First-principles data

When interstitial Cu in MgZn7Se8 (F-43m) (an ordered alloy) is calculated with DD-RSH-CAM, the shortest Cu–Se bond length, q = +1 is 2.45 Å.